interfacial N dangling bond backed by two Al and one Ga, with H added, in Si<sub>3</sub>N<sub>4</sub> on the polar faces of Al<sub>0.25</sub>Ga<sub>0.75</sub>N, 1.0 Å deep in Al<sub>0.25</sub>Ga<sub>0.75</sub>N, interface 2, N-face (000-1) Al<sub>0.25</sub>Ga<sub>0.75</sub>N/Si<sub>3</sub>N<sub>4</sub> | r2SCAN (remark: one site in one model; shallow levels aren't counted; a lower structure may be missing) | stable charge across the gap of Al0.25Ga0.75N: 0.00 e
Ga dangling bond (backed by three N) with Zn in place of the Ga near the interface of Al2O3 on Al0.25Ga0.75N(0001), 0.8 Å deep in Al<sub>0.25</sub>Ga<sub>0.75</sub>N, interface 1, Ga-face (0001) Al<sub>0.25</sub>Ga<sub>0.75</sub>N/Al<sub>2</sub>O<sub>3</sub> | r2SCAN (remark: one site in one model; shallow levels aren't counted) | stable charge across the gap of Al0.25Ga0.75N: 0.00 e